Computed values

## triclinic (NO₂)NO₂Cl₂F₄ (P1, triclinic)
r2SCAN+D4 results
ρ_calc: 2.06 g/cm³
energy above the lowest-energy combination of other phases: 27 meV per atom

## triclinic Ga₃AlSn₄O₄(BO₃)₄ (P-1, triclinic)
r²SCAN results
ρ_calc: 4.90 g/cm³
energy above the lowest-energy combination of other phases: 41 meV per atom
cohesion energy: 5.57 eV atom⁻¹